## rutile SnO2 [P42/mnm], Au on Sn's site, charge 0, spin 1/2, about C2h symmetry, nucleus: Sn with 6 O at 2.02 to 2.07 Å, 3.75 Å from the atom with the most spin, mean of 2 alike
DD-PBE0 on HSE06 geometries results
remark: the isotropic part lacks core polarization
¹¹⁹Sn isotropic hyperfine parameter: 13.8 MHz
axial component b of the tin-119 hyperfine tensor (A∥ = A_iso + 2b): -5.69 MHz